Computed values

Formula & Symmetry & Case & Theory & Nearest-neighbor Sb-Se distance (charge state +3) [Å] & Sb dopant offset from the lattice site at q = +3 [Å] & Nearest-neighbor Sb-Se distance (charge state +2) [Å] & Sb dopant offset from the lattice site at q = +2 [Å] & Nearest-neighbor Sb-Se distance (charge state +1) [Å] & Sb dopant offset from the lattice site at q = +1 [Å] \\
\hline
ordered Mg0.125Zn0.875Se & F-43m & Sb-on-Zn substitution (SbZn), an ordered alloy, on the 4b site with 4 Se neighbours at a mean 2.47 Å & DD-RSH-CAM & 2.52 & 0.02 & 2.64 & 0.00 & 2.68 & 0.16 \\